First-principles data

RbLiCmO3 (space group Cmcm) / r2SCAN meta-GGA / principal EFG component Vzz at the Rb site: 5.09 ×10²¹ V/m² / η of the EFG at Rb: 0.20 / magnitude of the Rb quadrupole coupling constant: 16.4 MHz / highest NQR transition frequency for Rb: 8.27 MHz / principal EFG component Vzz at the Li site: 0.13 ×10²¹ V/m² / η of the EFG at Li: 0.17
CaBi2UO8 (space group Cmmm) / HSE06 hybrid DFT / calculated band-gap energy: 0.00 eV
Ta₃Rh₃Pd₂ (space group Pmmm, #47) / r2SCAN meta-GGA / volume: 15.3 Å³ per atom
C₉H₁₃Cl₂N₃O₄PtS (space group P1̄, #2) / r²SCAN+rVV10 / electron effective mass m*: 20.00 m₀
Hf₃ZrC₂Se₂ (space group P3m1, #156) / r2SCAN meta-GGA / real dielectric function ε1(633 nm): -2.4 / Im(ε) at 633 nm: 13
Ni₅Pt (space group Cmmm, #65) / r2SCAN meta-GGA / Ni 3d electron count per atom (filled states): 8.8 / mean energy of the filled nickel 3d states measured from the Fermi level: -2.29 eV / Pt 5d electron count per atom (filled states): 9.1 / mean energy of the filled platinum 5d states measured from the Fermi level: -4.07 eV
NiPt₂ (space group P2₁/c, #14) / r2SCAN meta-GGA / net magnetization: 0.45 T / spin polarisation P(EF): -46 %
MnSbTe (space group P2₁/c, #14) / r²SCAN+rVV10 / Te 5s electron count per atom (filled states): 1.8 / mean energy of the filled tellurium 5s states measured from the Fermi level: -11.95 eV / Te 5p electron count per atom (filled states): 4.5 / mean energy of the filled tellurium 5p states measured from the Fermi level: -3.52 eV
Y2GeSe4 (space group Fd-3m) / r²SCAN+rVV10 / ratio of bulk to shear moduli (K/G): 5.71 / longitudinal wave velocity: 3.70 km s⁻¹ / sound velocity vT (shear mode): 1.39 km s⁻¹ / average elastic wave velocity vm: 1.58 km s⁻¹ / TD: 154 K / amorphous limit of the lattice thermal conductivity: 0.38 W/mK
V₂FeNi (space group P4/mmm, #123) / r2SCAN meta-GGA / wavelength of the reflectance dip: 390 nm / minimum reflectance of the dip: 50 %
Ag9Zn2Al (space group P4/mmm) / r2SCAN meta-GGA / bulk modulus B: 107 GPa
Au₄AtCl₃ (space group Cmm2, #35) / r²SCAN+rVV10 shifted to the HSE06 gap / calculated excess of the optical onset over the energy gap: 0.67 eV / direct-transition absorption onset at α = 10 × 10⁴ cm⁻¹: 3.29 eV / absorption coefficient at 589 nm from direct transitions: 0.026 per μm / limiting efficiency of a 0.5-micrometre-thick solar cell based on the direct absorption spectrum: 8.9 %